Computed values

When Ni on B's site in Al7BN8 (Cm) (an ordered alloy, with the pure elements as reservoirs) is calculated with hybrid DFT (HSE06) (remark: a hybrid suits this metal reservoir poorly; not checked against measurements), the formation energy (E_F = E_g/2) is 0.82 eV, the stable charge state q at midgap E_F is -1 e, the defect formation energy of the 0 charge state for E_F at the valence band edge is 1.74 eV, the defect formation energy of the -1 charge state for E_F at the valence band edge is 3.34 eV and the defect formation energy of the -2 charge state for E_F at the valence band edge is 7.51 eV.
When a nickel-for-magnesium substitution in ordered Mg0.25Zn0.75Se (P-43m) (atomically ordered alloy, each species in equilibrium with its pure elemental phase) is calculated with hybrid DFT (HSE06) (remark: a hybrid suits this metal reservoir poorly; not checked against measurements), the formation energy (E_F = E_g/2) is 1.80 eV, the stable charge state q at midgap E_F is 0.00 e, the defect formation energy of the 0 charge state for E_F at the valence band edge is 1.80 eV and the defect formation energy of the -1 charge state for E_F at the valence band edge is 3.81 eV.
We ran rev-vdW-DF2 with HSE06 band edges on Mo on Ga's site in luzonite Ga3AlAs4 (P-43m) (an ordered alloy, with the pure elements as reservoirs) (remark: not checked against measurements) and found that its formation energy (E_F = E_g/2) is 2.95 eV and its stable charge state q at midgap E_F is 0.00 e.
We ran rev-vdW-DF2 with HSE06 band edges on the palladium interstitial in tetragonal PbTiO3 (P4mm) (Δμ_i = 0 for all elements, relative to the elemental phases) (remark: a lower state may be missing; not checked against measurements) and found that its formation energy (E_F = E_g/2) is 2.56 eV and its stable charge state q at midgap E_F is 2 e.